| formula | symmetry | case | theory | result | measured |
|---|---|---|---|---|---|
| Hf₂S₅SeTi | Cm, monoclinic | ε_[100] = +1.5%, uniaxial | PET-OMAD-S+D3(BJ) (machine-learned potential) | min. optical phonon freq. at Γ (imag. as negative) 57.35 cm⁻¹ | - |
| silicon carbide | Imm2, orthorhombic | -1.5% (001) biaxial strain | PET-OMat-S+D3(BJ) (machine-learned potential) | directionally averaged lattice thermal conductivity κ_L at 300 K 253.7 W m⁻¹ K⁻¹; lattice thermal conductivity (κ_xx + κ_yy + κ_zz)/3 at 300 K with one isotope per element 272.8 W m⁻¹ K⁻¹ | SiC (6H, P63mc): thermal conductivity = 4.9 W/(cm K) (293 K, doping 1e17 cm-3) |
| TiCrC2 | R3m | - | vdW-DF3-opt2 | min. optical phonon freq. at Γ (imag. as negative) 267.5 cm⁻¹ | - |
| In₃Te₄ | R-3m, rhombohedral | ε_[1-100] = -0.75%, uniaxial | LDA | electronic DOS in a window of about ±0.2 eV centered on the Fermi energy 0.240 states/eV per atom; strain energy E_s 0.298 meV per atom; uniaxial stress (+ tensile, − compressive) -0.449 GPa | - |